## Ni12PdFe2Mn [R-3m]
optB88-vdW results
electronic density of states near the Fermi level (within about 0.4 eV): 1.088 states/eV per atom
spin polarisation of the electronic states near the Fermi level: -40.52 %
maximum site-projected spin moment: 3.024 μB

## Zn2SSe [P-4m2], +1.5% biaxial strain in the (100) plane
PBEsol results
lattice parameter c: 5.580 angstrom
ρ_calc: 4.741 g/cc
average nearest-neighbor distance: 2.372 angstrom
d_min(Zn–first shell): 2.347 angstrom
longest Zn–neighbour distance in the first coordination sphere: 2.445 angstrom
out-of-plane strain normal to (100): -1.094 %

## Si8Ge3C3Sn2 [P3m1], ε_[0001] = +2%, uniaxial
PBE results
electronic density of states near the Fermi level (within about 0.4 eV): 0.236 states/eV per atom
energy difference ΔE with respect to the unstrained lattice: 3.818 meV/atom
stress along the uniaxial loading direction (positive for tension): 2.936 GPa

## NiCo2Fe3 [P4/mmm]
PBE results
formation energy per atom: -0.01 eV per atom

## SnGeC6 [P-42m]
PET-OMat-S (machine-learned potential) results
remark: without LO-TO splitting
highest-frequency Γ mode without LO–TO splitting: 951 cm-1

## WSeTe, sheet, +2% uniaxial strain in its plane, at right angles to a shortest lattice vector
PBEsol results
calculated lowest direct band-gap energy E_dir: 1.348 eV

## ordered ZnSn0.5Ge0.5N2 [Pc], ε_[001] = +0.75%, uniaxial
PBE results
remark: doubtful: the differences between the cells may be largely numerical noise or rounding
conduction-band effective mass: 0.09 m0

## tetragonal ZrO2, uniaxial [110] strain of +1%, laterally clamped
PBE results
minimum optical phonon frequency ω_min at the Γ point (imaginary modes negative): 56.34 cm-1

## SnZrBa2O6 [P4/mmm], under 10 GPa pressure
PET-OMAD-S (machine-learned potential) results
cell volume per atom: 13.5 Å³ per atom

## fcc Ag
r2SCAN results
a-axis length: 4.104 angstrom
ρ_calc: 10.36 g/cc
average nearest-neighbor distance: 2.902 angstrom
measured: a = 4.09 Å (fcc), density = 10.5 g/cm³ (cubic close-packed)

## V2TiWSi4 [Pmm2]
WC results
electronic density of states near the Fermi level (within about 0.2 eV): 0.483 states/eV per atom

## δ-ZrH2
LDA results
minimum optical phonon frequency ω_min at the Γ point (imaginary modes negative): 1109 cm-1